DFT results

PBEsol ΔSCF on r²SCAN+rVV10 geometries run on α-cristobalite SiO2(101) with 4.9 single silanols per nm², C atom (in C5H5Mn; bonded to H, 2 C and Mn; one of 5 alike) of the adsorbed product of the step O-H* + MnCp2 → O-Mn(C5H5)* + CpH, coverage 0.61 per nm² (remark: its lab check passed, but had no case like this; the product may have lower forms) finished: core-level C 1s binding energy (from the vacuum level of the adsorbate-free surface, calibrated to one measured line) = 289.84 eV
transition-state theory on r²SCAN+rVV10 run on clean monoclinic HfO₂(001) surface, etch step CF3I(g) → CF3 (on 1 O) + I (on 2 Hf), with the surface's O-Hf and Hf-O formed, and O-Hf and Hf-O parted (CF3I breaking its C-I bond), 1.06 nm² supercell (remark: not checked against measurements; the surface is metastable, as it has a lower form) finished: log10 of the rate of crossing the barrier in s⁻¹ (from the gas at 1 Torr, per free site, 250 °C) = -7.5, log10 of the rate of crossing the barrier in s⁻¹ (from the gas at 1 Torr, per free site, 600 °C) = -3.9, log10 of the rate constant of crossing the barrier in s⁻¹ (from the adsorbed state, 25 °C) = -14.6, log10 of the rate constant of crossing the barrier in s⁻¹ (from the adsorbed state, 250 °C) = -3.0, log10 of the rate constant of crossing the barrier in s⁻¹ (from the adsorbed state, 600 °C) = 3.1
r²SCAN run on Ti diffusing along the (112̄3)[11̄00] STGB of hcp Ru (remark: this method missed its lab check) finished: energy of the substitutional Ti above the most stable state of Ti there = 0.00 eV, energy of the pair of substitutional Ti and a vacancy on Ru sites above the most stable state of Ti there = 1.55 eV, energy of the Ti interstitial or interstitialcy above the most stable state of Ti there = 1.76 eV
dielectric-dependent r²SCAN hybrid on r²SCAN geometries run on cubic SiC [F4̄3m], substitutional O on the C site at a perfect screw dislocation, Burgers vector 1/2⟨110⟩, line along ⟨110⟩, core structure: glide set, reconstructed with a double period, one defect per 12.3 Å of line (remark: the same calculation in r2SCAN missed its lab check in Si) finished: binding energy to the dislocation (positive if they attract, charge +2) = 2.10 eV
r²SCAN-D4//ωB97X-D3(BJ) run on gas-phase ion-pair formation e⁻ + V(OH)(OEt)3 → V(OEt)3⁺ + OH⁻ + e⁻ (remark: not checked against measurements) finished: thermochemical threshold energy at 0 K = 8.61 eV
HSE06 run on GaN, nitrogen vacancy adjacent to a scandium-on-gallium substitution, lowest formation energy configuration for each q (remark: the spin is unsure; not checked against measurements) finished: relaxation volume (charge -1, Fermi level at the valence band top) = 3.5 Å³, relaxation volume (charge -1, Fermi level at the conduction band bottom) = -2.6 Å³, slope of the formation energy with tensile biaxial strain in the (001) plane (charge -1, Fermi level at the valence band top) = -24 meV/%, slope of the formation energy with tensile strain under uniaxial stress along [100] (charge -1, Fermi level at the valence band top, minimum over orientations) = -39 meV/%, slope of the formation energy with tensile strain under uniaxial stress along [100] (charge -1, Fermi level at the valence band top, maximum over orientations) = 7 meV/%
r²SCAN run on CuAl2 [I4/mcm], Ca on Cu's site (remark: not checked against measurements) finished: solution energy (against bulk Ca and bulk Cu) = 3.28 eV
r²SCAN run on amorphous Ga-Zn oxide (Ga:Zn = 5:1), O atom (neighbours Ga at 1.82 Å (which has 4 O), Ga at 1.84 Å (4 O), Zn at 1.99 Å (4 O)), defect-free, quenched sample 5 (remark: not checked against measurements; a learned potential made the glass) finished: initial-state O 1s binding-energy shift (relative to its element's mean in the defect-free film) = -0.06 eV
ωB97M-V/SMD//B3LYP-D4 with no outer waters run on uncharged aqueous species [Au(C₃H₂O₄)(OH)(H₂O)], square planar, singlet, ligand bound by 2 carboxyl O; ligand, in any protonation state: malonate finished: intrinsic atomic orbital charge on Au = 1.50 e, intrinsic atomic orbital charge on the malonate ligand = -1.23 e, intrinsic atomic orbital charge on the water ligand = 0.24 e, intrinsic atomic orbital charge on the hydroxide ligand = -0.51 e, intrinsic atomic orbital charge on the most positive H = 0.465 e
PBEsol on HSE06 geometries run on Ge, carbon-vacancy complex, at the measured lattice, charge -3, spin 1/2, about Cs symmetry, nucleus: Ge with 4 Ge at 2.45 to 2.46 Å, 5.8 Å from the atom with the most spin, mean of 2 alike finished: net spin on the atom (in its Voronoi cell) = 0.014 electrons
optB88-vdW on rev-vdW-DF2 geometries run on pristine MgO(100), ordered monolayer of the alcohol C12H26O (R-OH → RO* + H*, R = dodecyl, H* on a surface anion), 2-molecule cell, 4.55 molecules/nm² (remark: this kind of calculation missed its lab check; such changes were mostly too negative; protons moved, so the layer isn't quite the equation's product) finished: change in work function on coating (the step in the vacuum level, with no band bending) = 0.03 eV
r²SCAN+rVV10 run on bare W(110), band of the bend of CH bonded to two C and two W (mixed with the bend of CH bonded to two C and W; the highest in wavenumber of 5 such; 2 modes per cell) at the reacting site after the step RuCp2 → Ru(C5H5)* + C5H5*, 1.1 nm² cell (remark: the product may have lower forms) finished: share of the named motion in the band = 55 %
PBEsol ΔSCF on r²SCAN geometries run on wurtzite AlN [P63mc], Ga on Al's site next to S on N's site, charge -1, atom: Ga with 3 N at 2.06 to 2.08 Å, 1 S at 2.44 Å and 2 Al at 2.44 to 2.45 Å, part of the defect (remark: such values missed their lab check, which had only other elements) finished: core-level Ga 2p binding-energy shift (relative to Ga on Al's site at charge 0) = -1.63 eV
harmonic transition-state theory on rev-vdW-DF2 run on reaction SiH₃CH₃* → SiH₂CH₃* + H* on Si-terminated NbSi₂(101̄2) precovered with 7.8 CH₃O per nm², supercell area of 1.53 nm² (remark: this method missed its lab check on clean surfaces' barriers; the surface itself rearranges; an adsorbed state may be short-lived; the layer rearranges into a higher form than its reference, and a lower one may exist; the barrier may be far too high, as the top wasn't joined to the reactant; no saddle, as the path falls straight to the products) finished: log10 of the forward rate constant in s⁻¹ (200 °C) = -1.3, log10 of the forward rate constant in s⁻¹ (300 °C) = 0.7, log10 of the forward rate constant in s⁻¹ (400 °C) = 2.1, log10 of the backward rate constant in s⁻¹ (300 °C, per site at unit coverages) = 7.3
LAK on r²SCAN geometries run on amorphous In-Zn mixed oxide with a molar In-to-Zn ratio of 1:2, O atom (bonded to 3 In and 1 Zn; 3.52 Å from the defect) at an O vacancy (charge 0; the missing O was bonded to 2 In and 2 Zn; nearest metals In at 1.5 Å, Zn at 1.9 Å, Zn at 2.4 Å, In at 2.5 Å and Zn at 2.9 Å) (remark: such values missed their lab check; a learned potential made the glass; includes a lasting rearrangement of the glass) finished: quadrupole coupling C_Q of ¹⁷O = -2.55 MHz
r²SCAN ΔSCF on r²SCAN+rVV10 geometries run on clean (010) surface of β-Ga₂O₃, F atom (bonded to Ga of the surface) of reacted MoF6 (split into F4Mo (on Ga and O) and 2 × F (on Ga)), θ = 0.73 nm⁻² (remark: not checked against measurements; the surface is metastable, as it has a lower form; other products may be lower) finished: core-level F 1s binding-energy shift (relative to F bonded to Mo in gaseous MoF6) = -3.63 eV, initial-state part of the F 1s shift (relative to F bonded to Mo in gaseous MoF6) = -3.11 eV, final-state (screening) part of the F 1s shift (relative to F bonded to Mo in gaseous MoF6) = -0.52 eV
r²SCAN run on orthorhombic TiSi₂ [Cmcm], magnesium-on-titanium substitution (remark: not checked against measurements) finished: solution energy (against bulk Mg and bulk Ti) = 3.01 eV
r²SCAN run on Ru at the Ir/TiN coincidence phase boundary with (111) planes facing each other and N-terminated TiN, 1 solute per 1.02 nm², 16:13 surface unit cell match, twist angle 13.9°, TiN strain 0.8% and 0.8% (remark: this method missed its lab check; an idealized interface, with no sites tried inside the TiN) finished: Rice-Wang change in the work of separation per solute atom (negative if embrittling) (solute on the TiN fracture surface) = 1.34 eV, change in the work of separation per area (solute on the TiN fracture surface) = 0.21 J/m²
r²SCAN+rVV10 run on substrate-free Hf₀.₅Zr₀.₅O₂ film 6 cation layers thick, cut parallel to the (101) plane of the tetragonal P42/nmc crystal, indexed on a 3.6 × 3.6 × 5.2 Å cell, Hf and Zr in alternate planes, bare, doped with 2 N for O and 1 O vacancy per 45 Å² cell, dopants in the middle layers (remark: not checked against measurements; the doped film is only metastable) finished: mean change on doping in the bond vectors of cation layer 1 (counted from the surface, mean of both faces) = 0.19 Å, mean change on doping in the bond vectors of cation layer 2 (counted from the surface, mean of both faces) = 0.27 Å, mean change on doping in the bond vectors of cation layer 3 (counted from the surface, mean of both faces) = 0.17 Å
PBEsol ΔSCF on r²SCAN+rVV10 geometries run on pristine molybdenum (110) substrate, Nb atom (in Cl2Nb; bonded to 2 Cl, and to 4 Mo of the surface) of reacted NbCl5 (split into Cl2Nb (on Mo) and 3 × Cl (on Mo)), θ = 0.89 nm⁻² (remark: its lab check passed, but had no case like this; its calibration, in a metal, may not carry over; other products may be lower; less sure for a transition metal in a compound) finished: core-level Nb 3d5/2 binding energy (from the Fermi level, calibrated to one measured line) = 203.28 eV
ωB97X-D3(BJ) run on the reactant complex of the gas-phase ligand exchange Ir(CH2CHCHCH2)Cp + AlCl3 → Ir(CH2CHCHCH2)Cl + AlCpCl2, singlet finished: entropy at 298 K and 1 bar relative to the separated reactants = -185.5 J/(mol K), Ir-Al distance (additional bond between the two reactants) = 2.56 Å, Ir-Al Mayer bond order (additional bond between the two reactants) = 0.50, total Hirshfeld charge on the first reactant's atoms = 0.49 e
HSE06 at r²SCAN's lattice run on cubic Sc₂O₃, scandium vacancy adjacent to a nitrogen-on-oxygen substitution, charge +4, C1 symmetry, local vibrational mode: the 2nd highest of 5 found about its light atoms (remark: its lab check passed, but had no case like this) finished: harmonic wavenumber = 1421 cm-1
PBEsol on r²SCAN geometries run on substitutional Cu on the W site in amorphous W₃₉Si₂₃N₃₈, averaged over sites (remark: not checked against measurements; a learned potential made the glass; some hops differ from the host atom's; only 2 sites gave a value; sites were chosen for an easy hop of the host's atom) finished: binding energy to a neighbouring W vacancy (positive if they attract) = 0.47 eV, activation energy of the vacancy hop relative to W's own (barrier difference less binding) = -0.86 eV
PBEsol run on α-Al₂O₃ [R3̄c], selenium-on-oxygen substitution, net charge +4, off-centre Se in the optimised geometry, akin to an interstitial with an adjacent vacancy finished: on-site force constant of Se (softest direction) = 10.3 eV/Å², on-site force constant of Se (intermediate direction) = 28.5 eV/Å², on-site force constant of Se (stiffest direction) = 32.0 eV/Å²